Within r2SCAN-D4//PBE0-D3(BJ), the gas-phase reaction ZrI4 → ZrI3 + I (remark: not checked against measurements) is found to have a ΔH$_{diss}$(298 K) of the bond of 328.3 kJ/mol.
the gas-phase reaction TaF2(OH)3 → TaF(OH)3 + F was studied in PBE0-D3(BJ), where its ΔH$_{diss}$(298 K) of the bond equals 578.5 kJ/mol and its reaction entropy at 298 K and 1 bar equals 168 J/(mol K).
the gas-phase reaction Zr(iBu)(OMe)3 → Zr(OMe)3 + iBu was studied in PBE0-D3(BJ) (remark: not checked against measurements), where its ΔH$_{diss}$(298 K) of the bond equals 271.1 kJ/mol and its reaction entropy at 298 K and 1 bar equals 194 J/(mol K).
Within CCSD(T)//PBE0-D3(BJ), the gas-phase reaction Hf(SMe)4 → Hf(SMe)3 + SMe (remark: not checked against measurements) is found to have a ΔH$_{diss}$(298 K) of the bond of 383.2 kJ/mol.
Within ωB97M-V//PBE0-D3(BJ), the gas-phase reaction Sn(EtCp)2 → Sn(EtCp) + EtCp (remark: not checked against measurements) is found to have a ΔH$_{diss}$(298 K) of the bond of 261.1 kJ/mol, a Δ$_{r}$G (298 K, 1 bar) of 200 kJ/mol, a Δ$_{r}$G (500 K, 1 bar) of 156 kJ/mol and a Δ$_{r}$G (700 K, 1 bar) of 113 kJ/mol.
the gas-phase reaction SbH2I → SbH2 + I was studied in ωB97M-V//PBE0-D3(BJ), where its ΔH$_{diss}$(298 K) of the bond equals 194.7 kJ/mol, its Δ$_{r}$G (298 K, 1 bar) equals 160 kJ/mol, its Δ$_{r}$G (500 K, 1 bar) equals 136 kJ/mol and its Δ$_{r}$G (700 K, 1 bar) equals 113 kJ/mol.
Within PBE0-D3(BJ), the gas-phase reaction Zr(MeCp)(NH2)3 → Zr(MeCp)(NH2)2 + NH2 (remark: not checked against measurements) is found to have a ΔH$_{diss}$(298 K) of the bond of 382.8 kJ/mol and a reaction entropy at 298 K and 1 bar of 173 J/(mol K).
Within PBE0-D3(BJ), the gas-phase reaction IrF4 → IrF3 + F (remark: not checked against measurements) is found to have a ΔH$_{diss}$(298 K) of the bond of 382.1 kJ/mol and a reaction entropy at 298 K and 1 bar of 150 J/(mol K).
Within ωB97M(2)//PBE0-D3(BJ), the gas-phase reaction HfCl3(NMe2) → HfCl3 + NMe2 (remark: not checked against measurements) is found to have a ΔH$_{diss}$(298 K) of the bond of 410.3 kJ/mol.
the gas-phase reaction PtCl2(PMe3)2 → PtCl(PMe3)2 + Cl was studied in CCSD(T)//PBE0-D3(BJ) (remark: not checked against measurements), where its ΔH$_{diss}$(298 K) of the bond equals 381.9 kJ/mol.
the gas-phase reaction NbF4(NEt2) → NbF4 + NEt2 was studied in ωB97M-V//PBE0-D3(BJ) (remark: not checked against measurements), where its ΔH$_{diss}$(298 K) of the bond equals 291.8 kJ/mol, its Δ$_{r}$G (298 K, 1 bar) equals 235 kJ/mol, its Δ$_{r}$G (500 K, 1 bar) equals 194 kJ/mol and its Δ$_{r}$G (700 K, 1 bar) equals 154 kJ/mol.
the gas-phase reaction Cu(nacnac)(NMe3) → Cu(nacnac) + NMe3 (nacnac: N,N'-dimethyl-2,4-pentanediiminato) was studied in ωB97M-V//PBE0-D3(BJ) (remark: this method missed its lab check), where its ΔH$_{diss}$(298 K) of the bond equals 78.8 kJ/mol, its Δ$_{r}$G (298 K, 1 bar) equals 32 kJ/mol, its Δ$_{r}$G (500 K, 1 bar) equals -3 kJ/mol and its Δ$_{r}$G (700 K, 1 bar) equals -37 kJ/mol.